Simulation summary

When a sheet of Hf2S3Se [Cm] (1 layer) is calculated with rVV10, the E_f is -1.51 eV per atom.
We ran DFT (PBEsol) on AgGaAsBr [Cc, monoclinic] and found that its E_f is -0.22 eV per atom.
We ran DFT (PBE) on V3SnO8 [Immm] and found that its E_f is -2.13 eV per atom.
When Sc4InAlBN7 [Cm, monoclinic] is calculated with SCAN (remark: doubtful: it includes the strain energy of another functional's geometry), the E_f is -1.30 eV per atom.
We ran MACE-MPA-0 (machine-learned potential) on ZnCdAl4O8 [F-43m, cubic] and found that its E_f is -2.67 eV per atom.
We ran DFT (PBEsol) on TiTaSi2 [Immm, orthorhombic] (remark: doubtful: it includes the strain energy of another functional's geometry) and found that its E_f is -0.48 eV per atom.
We ran PET-MAD-S 1.6 (machine-learned potential) on Ta3W3C5 [Cm] and found that its E_f is -0.32 eV per atom.
When Sb4SSeTe4 [Cm, monoclinic] is calculated with DFT (LDA) (remark: doubtful: it includes the strain energy of another functional's geometry), the E_f is -0.15 eV per atom.
We ran revPBE+D3(BJ) on MgCd2Zn3O6 [Cm, monoclinic] (remark: doubtful: it includes the strain energy of another functional's geometry) and found that its E_f is -1.39 eV per atom.
When Ga3SeS2 [C2/m] is calculated with vdW-DF-cx (remark: doubtful: it includes the strain energy of another functional's geometry), the E_f is -0.69 eV per atom.
We ran DFT (r2SCAN) on ordered Li3Sb0.5As0.5 [Amm2, orthorhombic] and found that its E_f is -0.77 eV per atom.
When Ru2RhCoAl4 [P4/mmm, tetragonal] is calculated with revPBE (remark: doubtful: it includes the strain energy of another functional's geometry), the E_f is -0.73 eV per atom.